Computed values

With r2SCAN+rVV10, we obtain for the reaction O-BCl2* + NH3 → O-BCl(NH2)* + HCl (co-reactant's ligand exchange; following O-H* + BCl3 → O-BCl2* + HCl; the grafted B is bonded to one O of the surface) on hydroxylated α-cristobalite SiO$_{2}$(101) with 4.9 single silanols per nm² (1.63 nm² cell) (remark: this method missed its lab check on barriers; other bonds change too) a maximum uphill energy along the full pathway through desorption, from any state to any later one of 1.21 eV.
Calculations on the reaction [CH3O3S]* + HfCp(NMe2)3 → NMe2* + [CH3O3S]Hf(C5H5)(NMe2)2* (HfCp(NMe2)3 = (cyclopentadienyl)tris(dimethylamido)hafnium) at a full inhibitor layer of methanesulfonic acid (bound by MeSO3H + OH* → CH3SO3* + H2O; 4.2 per nm²) on amorphous HfO2 with 6.7 OH per nm² (1.19 nm² cell, gas at 10 Pa) with transition-state theory on ωB97M-V//r2SCAN+rVV10 (remark: not checked against measurements; from a constrained structure, not a true saddle; in the adsorbed product the ligand only bridges to the surface; one patch of a glass that a learned potential made; other bonds change too; the product can fall back, so it assumes a further step that takes 1 s; with estimated vibrations) yield a log10 of the net turnover frequency in s⁻¹ at 150 °C, neglecting competing reactions of -21.1, a log10 of the net turnover frequency in s⁻¹ at 250 °C, neglecting competing reactions of -18.4 and a log10 of the net turnover frequency in s⁻¹ at 350 °C, neglecting competing reactions of -16.8.